Calculated properties

tetragonal W3B2 [I41/amd, no. 141], spin-orbit: if heavy | Eliashberg theory (on r²SCAN's linear response, with PBEsol's spin-orbit correction) | isotropic Eliashberg Tc (r2SCAN, SOC-corrected where applicable): 8.8 K | anisotropic Migdal–Eliashberg critical temperature Tc (r²SCAN, SOC-corrected where applicable): 9.3 K | total EPC strength: 0.84 | ωln: 19.1 meV | γ (r2SCAN, with SOC correction if any): 10.85 mJ/(mol K²) | clean-limit λL (r2SCAN, SOC-corrected where applicable): 45 nm
rhombohedral Al2AgPr [R-3m, no. 166] | isotropic Eliashberg theory in r²SCAN | isotropic Eliashberg Tc (r2SCAN, SOC-corrected where applicable): 1.9 K
monoclinic InNi2Ge [P21/m, no. 11] | isotropic Eliashberg theory in r²SCAN | isotropic Eliashberg Tc (r2SCAN, SOC-corrected where applicable): 0.0 K
orthorhombic Zn4Cu4Ca3 [Immm, no. 71], spin-orbit: if heavy | isotropic Eliashberg theory in r²SCAN | isotropic Eliashberg Tc (r2SCAN, SOC-corrected where applicable): 0.0 K
Sc6Ru5 [Immm] | isotropic Eliashberg theory in r²SCAN | isotropic Eliashberg Tc (r2SCAN, SOC-corrected where applicable): 0.0 K
cubic ZrLa3O [Pm-3m, no. 221] | isotropic Eliashberg theory in r²SCAN | isotropic Eliashberg Tc (r2SCAN, SOC-corrected where applicable): 2.6 K
tetragonal Mo2PrSi2C [P4/mmm, no. 123] | isotropic Eliashberg theory in r²SCAN | isotropic Eliashberg Tc (r2SCAN, SOC-corrected where applicable): 7.7 K
orthorhombic Sc5AsSe4 [Immm, no. 71] | isotropic Eliashberg theory in r²SCAN | isotropic Eliashberg Tc (r2SCAN, SOC-corrected where applicable): 3.1 K
tetragonal AlZn2Ti [P4/mmm, no. 123] | isotropic Eliashberg theory in r²SCAN | isotropic Eliashberg Tc (r2SCAN, SOC-corrected where applicable): 0.0 K
orthorhombic Mg10BaLi2 [Fmmm, no. 69] | isotropic Eliashberg theory in r²SCAN | isotropic Eliashberg Tc (r2SCAN, SOC-corrected where applicable): 0.2 K
HfB [Cmcm], spin-orbit: if heavy | Eliashberg theory (on r²SCAN's linear response, with PBEsol's spin-orbit correction) | isotropic Eliashberg Tc (r2SCAN, SOC-corrected where applicable): 0.2 K | anisotropic Migdal–Eliashberg critical temperature Tc (r²SCAN, SOC-corrected where applicable): 0.2 K | total EPC strength: 0.36 | ωln: 25.4 meV | γ (r2SCAN, with SOC correction if any): 2.48 mJ/(mol K²) | clean-limit λL (r2SCAN, SOC-corrected where applicable): 45 nm
trigonal ordered Rb0.25Na0.75Ag2 [P3m1, no. 156], spin-orbit: if heavy | isotropic Eliashberg theory in r²SCAN | isotropic Eliashberg Tc (r2SCAN, SOC-corrected where applicable): 0.0 K
monoclinic Co2Sc5 [C2/c, no. 15] | isotropic Eliashberg theory in r²SCAN | isotropic Eliashberg Tc (r2SCAN, SOC-corrected where applicable): 4.7 K
orthorhombic GaSc4S2 [Cmcm, no. 63] | isotropic Eliashberg theory in r²SCAN | isotropic Eliashberg Tc (r2SCAN, SOC-corrected where applicable): 0.6 K
tetragonal ZnBa2 [I4/mmm, no. 139] | isotropic Eliashberg theory in r²SCAN | isotropic Eliashberg Tc (r2SCAN, SOC-corrected where applicable): 0.6 K